Relaxed structures from a DFT study of the etch step *NH2 + *NH → *N + NH3(g) (NH3 forming from NH2 and a neighbouring NH; once the site has reacted with 3 HCl) on bare β-Mo2N(001)

They can include metastable forms and reference structures, such as a clean host or a free molecule. Learned potentials proposed many of the starting structures, and made any amorphous part.

A slab (Cl3H3Mo64N32, net moment 0.3 μB), relaxed in r2SCAN+rVV10 with the first 48 atoms held:
102
Lattice="12.0144 0 0 0 12.0144 0 0 0 22.5" pbc="T T F"
Mo 3.004 0 6
Mo 9.011 0 6
Mo 0 3.004 6
Mo 6.007 3.004 6
Mo 3.004 6.007 6
Mo 9.011 6.007 6
Mo 0 9.011 6
Mo 6.007 9.011 6
N 4.505 1.502 6.111
N 10.513 1.502 6.111
N 1.502 4.505 6.111
N 7.509 4.505 6.111
N 4.505 7.509 6.111
N 10.513 7.509 6.111
N 1.502 10.513 6.111
N 7.509 10.513 6.111
Mo 0 0 6.221
Mo 6.007 0 6.221
Mo 3.004 3.004 6.221
Mo 9.011 3.004 6.221
Mo 0 6.007 6.221
Mo 6.007 6.007 6.221
Mo 3.004 9.011 6.221
Mo 9.011 9.011 6.221
Mo 1.502 1.502 7.975
Mo 7.509 1.502 7.975
Mo 4.505 4.505 7.975
Mo 10.513 4.505 7.975
Mo 1.502 7.509 7.975
Mo 7.509 7.509 7.975
Mo 4.505 10.513 7.975
Mo 10.513 10.513 7.975
N 3.004 0 8.085
N 9.011 0 8.085
N 0 3.004 8.085
N 6.007 3.004 8.085
N 3.004 6.007 8.085
N 9.011 6.007 8.085
N 0 9.011 8.085
N 6.007 9.011 8.085
Mo 4.505 1.502 8.196
Mo 10.513 1.502 8.196
Mo 1.502 4.505 8.196
Mo 7.509 4.505 8.196
Mo 4.505 7.509 8.196
Mo 10.513 7.509 8.196
Mo 1.502 10.513 8.196
Mo 7.509 10.513 8.196
Mo 0.003 6.005 10.007
Mo 6.002 0.01 10.14
N 1.477 1.491 10.121
N 7.525 1.505 10.078
N 4.491 4.486 10.077
N 10.505 4.528 10.067
Mo 6.016 6.005 10.15
N 1.5 7.49 10.077
N 7.504 7.505 10.092
Mo 9.019 9.004 10.122
N 4.493 10.508 10.073
N 10.524 10.505 10.118
Mo 0.034 3.019 10.248
Mo 3.005 2.992 10.223
Mo 9.011 3.043 10.2
Mo 3.003 8.968 10.206
Mo 3.008 0.018 10.304
Mo 12.007 0.003 10.29
Mo 6.002 2.992 10.296
Mo 3.013 6.024 10.292
Mo 8.988 5.971 10.301
Mo 6.028 9.025 10.286
Mo 11.99 9.002 10.269
Mo 9.005 11.988 10.298
Mo 10.48 1.328 11.895
Mo 7.587 10.403 11.933
Mo 1.536 10.59 11.863
Mo 4.518 1.484 11.962
Mo 1.425 4.487 11.951
Mo 7.491 4.524 11.967
Mo 4.53 7.485 11.957
Mo 10.488 7.614 12.021
Mo 4.579 10.521 12.047
Mo 7.44 1.544 12.054
Mo 1.587 1.732 12.117
Mo 10.516 4.284 12.078
Mo 4.566 4.584 12.058
N 11.983 6.022 12.062
Mo 7.597 7.571 12.085
Mo 1.548 7.696 12.084
Mo 10.411 10.334 12.125
N 6.065 11.981 12.34
N 8.921 2.971 12.383
N 3.196 3.11 12.397
N 6.078 6.079 12.358
N 3.129 9.05 12.379
N 8.927 8.941 13.035
N 10.4 11.995 13.575
Cl 0.205 3.39 13.896
Cl 11.961 8.553 13.918
Cl 1.721 11.995 13.941
H 8.948 8.916 14.061
H 11.248 12.006 14.142
H 9.604 0.065 14.199

A slab (Cl3Mo64N31, net moment 0.2 μB), relaxed in r2SCAN+rVV10 with the first 48 atoms held:
98
Lattice="12.0144 0 0 0 12.0144 0 0 0 22.5" pbc="T T F"
Mo 3.004 0 6
Mo 9.011 0 6
Mo 0 3.004 6
Mo 6.007 3.004 6
Mo 3.004 6.007 6
Mo 9.011 6.007 6
Mo 0 9.011 6
Mo 6.007 9.011 6
N 4.505 1.502 6.111
N 10.513 1.502 6.111
N 1.502 4.505 6.111
N 7.509 4.505 6.111
N 4.505 7.509 6.111
N 10.513 7.509 6.111
N 1.502 10.513 6.111
N 7.509 10.513 6.111
Mo 0 0 6.221
Mo 6.007 0 6.221
Mo 3.004 3.004 6.221
Mo 9.011 3.004 6.221
Mo 0 6.007 6.221
Mo 6.007 6.007 6.221
Mo 3.004 9.011 6.221
Mo 9.011 9.011 6.221
Mo 1.502 1.502 7.975
Mo 7.509 1.502 7.975
Mo 4.505 4.505 7.975
Mo 10.513 4.505 7.975
Mo 1.502 7.509 7.975
Mo 7.509 7.509 7.975
Mo 4.505 10.513 7.975
Mo 10.513 10.513 7.975
N 3.004 0 8.085
N 9.011 0 8.085
N 0 3.004 8.085
N 6.007 3.004 8.085
N 3.004 6.007 8.085
N 9.011 6.007 8.085
N 0 9.011 8.085
N 6.007 9.011 8.085
Mo 4.505 1.502 8.196
Mo 10.513 1.502 8.196
Mo 1.502 4.505 8.196
Mo 7.509 4.505 8.196
Mo 4.505 7.509 8.196
Mo 10.513 7.509 8.196
Mo 1.502 10.513 8.196
Mo 7.509 10.513 8.196
Mo 6.024 0.002 10.062
N 1.481 1.498 10.092
N 7.527 1.499 10.058
N 4.5 4.503 10.082
N 10.512 4.501 10.082
N 1.514 7.518 10.084
N 7.515 7.52 10.073
N 4.506 10.53 10.074
N 10.537 10.522 10.097
Mo 2.991 3.009 10.195
Mo 8.995 3.018 10.187
Mo 0 6.001 10.161
Mo 5.999 6.009 10.152
Mo 3.034 9.01 10.21
Mo 9.008 9.031 10.2
Mo 0.002 0 10.279
Mo 3.03 0.012 10.288
Mo 0.034 3.017 10.315
Mo 5.997 2.987 10.288
Mo 3.008 6.011 10.302
Mo 9.013 6.019 10.295
Mo 6.018 9.022 10.287
Mo 11.985 8.998 10.311
Mo 9.006 12.003 10.289
Mo 10.494 1.407 11.864
Mo 4.543 1.525 11.936
Mo 7.498 4.517 11.946
Mo 4.513 7.47 11.942
Mo 1.524 10.61 11.861
Mo 7.526 1.607 12.043
Mo 1.492 4.514 11.96
Mo 10.527 7.506 11.963
Mo 7.407 10.47 11.984
N 5.988 0.05 12.146
Mo 1.664 1.584 12.085
Mo 4.539 4.505 12.066
Mo 10.497 4.5 12.067
Mo 1.486 7.513 12.067
Mo 7.521 7.462 12.055
Mo 4.511 10.36 12.102
Mo 10.366 10.416 12.089
N 3.079 3.098 12.415
N 9.004 3.058 12.371
N 6.013 6.004 12.356
N 12.007 6 12.357
N 2.985 8.926 12.376
N 8.937 8.921 12.395
Cl 10.328 0.042 13.953
Cl 1.768 11.976 13.951
Cl 5.974 9.79 14.067

A slab (Cl3Mo64N31, net moment 0.2 μB), relaxed in r2SCAN+rVV10 with the first 48 atoms held:
98
Lattice="12.0144 0 0 0 12.0144 0 0 0 22.5" pbc="T T F"
Mo 3.004 0 6
Mo 9.011 0 6
Mo 0 3.004 6
Mo 6.007 3.004 6
Mo 3.004 6.007 6
Mo 9.011 6.007 6
Mo 0 9.011 6
Mo 6.007 9.011 6
N 4.505 1.502 6.111
N 10.513 1.502 6.111
N 1.502 4.505 6.111
N 7.509 4.505 6.111
N 4.505 7.509 6.111
N 10.513 7.509 6.111
N 1.502 10.513 6.111
N 7.509 10.513 6.111
Mo 0 0 6.221
Mo 6.007 0 6.221
Mo 3.004 3.004 6.221
Mo 9.011 3.004 6.221
Mo 0 6.007 6.221
Mo 6.007 6.007 6.221
Mo 3.004 9.011 6.221
Mo 9.011 9.011 6.221
Mo 1.502 1.502 7.975
Mo 7.509 1.502 7.975
Mo 4.505 4.505 7.975
Mo 10.513 4.505 7.975
Mo 1.502 7.509 7.975
Mo 7.509 7.509 7.975
Mo 4.505 10.513 7.975
Mo 10.513 10.513 7.975
N 3.004 0 8.085
N 9.011 0 8.085
N 0 3.004 8.085
N 6.007 3.004 8.085
N 3.004 6.007 8.085
N 9.011 6.007 8.085
N 0 9.011 8.085
N 6.007 9.011 8.085
Mo 4.505 1.502 8.196
Mo 10.513 1.502 8.196
Mo 1.502 4.505 8.196
Mo 7.509 4.505 8.196
Mo 4.505 7.509 8.196
Mo 10.513 7.509 8.196
Mo 1.502 10.513 8.196
Mo 7.509 10.513 8.196
Mo 0.003 6.024 10.04
N 1.486 1.496 10.095
N 7.522 1.508 10.082
N 4.503 4.499 10.083
N 10.527 4.513 10.076
N 1.499 7.514 10.058
N 7.516 7.515 10.074
N 4.491 10.512 10.079
N 10.533 10.525 10.094
Mo 3.016 2.987 10.193
Mo 9.025 3.044 10.207
Mo 6.005 5.998 10.153
Mo 3.003 8.979 10.189
Mo 9.024 9.01 10.199
Mo 6.003 12.01 10.171
Mo 0.001 0.005 10.271
Mo 3.022 0.023 10.3
Mo 0.022 3.023 10.306
Mo 6.011 3.002 10.3
Mo 2.997 6.006 10.296
Mo 9.007 6.011 10.294
Mo 6.022 9.022 10.294
Mo 11.996 9.016 10.302
Mo 8.998 12.001 10.298
Mo 10.502 1.403 11.871
Mo 4.532 1.503 11.949
Mo 1.507 4.517 11.94
Mo 7.473 4.516 11.942
Mo 4.514 7.501 11.949
Mo 7.49 10.518 11.947
Mo 1.517 10.601 11.87
Mo 10.478 7.406 11.988
Mo 7.466 1.53 12.06
Mo 1.612 1.636 12.087
Mo 4.494 4.542 12.067
Mo 10.38 4.482 12.102
N 0.059 5.992 12.121
Mo 7.469 7.514 12.058
Mo 1.578 7.586 12.05
Mo 10.398 10.397 12.083
Mo 4.552 10.473 12.06
N 6.005 -0.001 12.364
N 8.935 2.979 12.372
N 3.098 3.074 12.414
N 6.004 6.013 12.352
N 8.921 8.94 12.385
N 3.062 9.025 12.373
Cl 1.679 12.007 13.948
Cl 10.322 0.012 13.952
Cl 9.842 5.954 14.084

A slab (Cl3Mo64N31, net moment 0.5 μB), relaxed in r2SCAN+rVV10 with the first 48 atoms held:
98
Lattice="12.0144 0 0 0 12.0144 0 0 0 22.5" pbc="T T F"
Mo 3.004 0 6
Mo 9.011 0 6
Mo 0 3.004 6
Mo 6.007 3.004 6
Mo 3.004 6.007 6
Mo 9.011 6.007 6
Mo 0 9.011 6
Mo 6.007 9.011 6
N 4.505 1.502 6.111
N 10.513 1.502 6.111
N 1.502 4.505 6.111
N 7.509 4.505 6.111
N 4.505 7.509 6.111
N 10.513 7.509 6.111
N 1.502 10.513 6.111
N 7.509 10.513 6.111
Mo 0 0 6.221
Mo 6.007 0 6.221
Mo 3.004 3.004 6.221
Mo 9.011 3.004 6.221
Mo 0 6.007 6.221
Mo 6.007 6.007 6.221
Mo 3.004 9.011 6.221
Mo 9.011 9.011 6.221
Mo 1.502 1.502 7.975
Mo 7.509 1.502 7.975
Mo 4.505 4.505 7.975
Mo 10.513 4.505 7.975
Mo 1.502 7.509 7.975
Mo 7.509 7.509 7.975
Mo 4.505 10.513 7.975
Mo 10.513 10.513 7.975
N 3.004 0 8.085
N 9.011 0 8.085
N 0 3.004 8.085
N 6.007 3.004 8.085
N 3.004 6.007 8.085
N 9.011 6.007 8.085
N 0 9.011 8.085
N 6.007 9.011 8.085
Mo 4.505 1.502 8.196
Mo 10.513 1.502 8.196
Mo 1.502 4.505 8.196
Mo 7.509 4.505 8.196
Mo 4.505 7.509 8.196
Mo 10.513 7.509 8.196
Mo 1.502 10.513 8.196
Mo 7.509 10.513 8.196
N 1.484 1.493 10.124
N 7.522 1.502 10.087
N 4.501 4.493 10.086
N 10.506 4.516 10.065
Mo 12.005 6.008 10.053
N 1.501 7.499 10.078
N 7.519 7.522 10.087
N 4.497 10.508 10.079
N 10.534 10.535 10.106
Mo 6.01 0.006 10.172
Mo 3.001 2.982 10.219
Mo 9.006 3.03 10.2
Mo 6.002 6.012 10.157
Mo 3.008 8.97 10.207
Mo 9.03 9.009 10.204
Mo 11.977 8.987 10.249
Mo 3.021 0.023 10.307
Mo 0.036 3.036 10.254
Mo 5.999 2.99 10.301
Mo 3 6.016 10.303
Mo 8.991 5.98 10.284
Mo 5.998 9.007 10.297
Mo 8.997 11.964 10.303
Mo 12.01 12.013 10.308
Mo 10.533 1.545 11.853
Mo 1.48 4.516 11.939
Mo 7.497 4.518 11.946
Mo 1.509 10.609 11.852
Mo 4.516 1.495 11.96
Mo 4.505 7.492 11.959
Mo 10.576 7.51 11.957
Mo 7.539 10.532 11.96
Mo 7.504 1.45 12.068
Mo 1.576 1.703 12.119
Mo 10.477 4.336 12.072
Mo 4.534 4.545 12.069
N 0.017 5.985 12.136
Mo 7.46 7.441 12.069
Mo 1.523 7.687 12.082
Mo 10.41 10.234 12.093
Mo 4.546 10.482 12.057
N 8.883 2.99 12.378
N 3.14 3.101 12.421
N 5.992 5.997 12.39
N 8.837 8.89 12.408
N 3.095 9.027 12.388
N 5.995 11.997 12.37
Cl 11.752 2.717 13.799
Cl 11.711 8.738 13.884
Cl 1.751 11.951 13.929
